Calculated properties

With RPBE, we obtain for the W (bcc) grain boundary (Σ3, twist, (110) plane) with Si solute (one impurity atom per 0.85 nm²) (remark: only its sign in r2SCAN was checked against measurements) a free-surface minus interface segregation energy per solute atom (Rice-Wang, negative = embrittling), with the most stable site on either fracture surface of -1.24 eV.